Calculated properties

trigonal InGa5N6 [P3m1, trigonal] was studied in DFT-PBE, where its a-axis length equals 3.275 Å and its lattice parameter c equals 16.09 Å. monoclinic ordered W0.25Mo0.75Te2 [Pm, monoclinic] was studied in r²SCAN+D3(BJ), where its a-axis length equals 6.304 Å, its b lattice parameter equals 3.493 Å and its lattice parameter c equals 14.11 Å.